{"compound": "clean Cu(111)", "system": "tetrakis(tert-butoxo)hafnium adsorbed on a full inhibitor layer of acetic acid (bound by AcOH → C2H3O2* + ½ H2; 6.7 per nm²), less one molecule per cell,, A = 1.48 nm² per cell", "method": "r2SCAN+rVV10", "minimum H(molecule)–O(inhibitor) distance [angstrom]": 2.40, "z-position of the precursor Hf relative to the top heavy atom of the undisturbed layer [angstrom]": 3.4, "net Bader charge on the adsorbed molecule [e]": 0.01}